Computed values

Sn4HfS10 in #12, sheet, 1-layer slab
functional: r2SCAN+rVV10
remark: doubtful: the k-mesh, or the interpolation on it, may be too coarse
ionization potential (IP): 7.03 eV

GaSe, neutral missing Se atom (V(Se)) in a sheet, 36-site supercell
functional: GGA-PBE
ionization potential (IP): 5.46 eV

Y2Si3N4O3 in P-421m, (100) surface, 3.8 Å film
functional: LAK
ionization potential (IP): 5.28 eV

NbS2I2, substitutional Te on the I site (Te(I)) in a sheet, dopant: Te, 25%
functional: MS2
ionization potential (IP): 5.57 eV

ordered Ga0.5Al1.5O3(11-20) in #148, thickness t = 4.8 Å
functional: PBE0@PBE
ionization potential (IP): 8.62 eV

ordered InSe0.5S0.5 in #156, sheet, 3-layer-thick film
functional: PBE+D3(BJ)
remark: doubtful
ionization potential (IP): 5.83 eV

ordered Cd0.2Zn0.8Se(1 0 0) in #119, thickness t = 8.0 Å
functional: LDA
ionization potential (IP): 5.76 eV

SnSiO4 in C2221, (110) surface, 15.4 Å film
functional: LDA
ionization potential (IP): 8.58 eV